Compound, Functional, Remark, Result
Fm-3m Pt(111) on R-3m Sr3V2O8(0001), r2SCAN+rVV10 with HSE06 band edges, this method failed a lab check: a barrier's change between two metals on one substrate, E_c − E_F at the interface 2.46 eV; E_F − E_v at the interface 2.77 eV
Fm-3m PbSe(100) on F-43m GaAs(110), r2SCAN+rVV10 with HSE06 band edges, -, valence band offset ΔE_v (positive if lower in GaAs) 0.263 eV; conduction band offset ΔE_c (positive if lower in GaAs) -0.732 eV
"Im-3m Na(110) on P6/mmm ZrB2(11-20), fit 4", r2SCAN+rVV10, -, ideal work of separation (W_sep) 1.65 J/m^2; minimum distance across the interface d_min 2.68 Å; work function difference (Na minus ZrB₂) -1.23 eV
vertical MoSe₂/WTeS heterostructure of monolayers, r2SCAN+rVV10 with HSE06 band edges, this method failed a lab check: barrier for holes, valence band offset ΔE_v (positive if lower in MoSe₂) -0.392 eV